Simulation summary

Crystal, Symmetry, Method, Calculated band gap [eV]
rock-salt MgS, Fm-3m, optB88-vdW, 2.6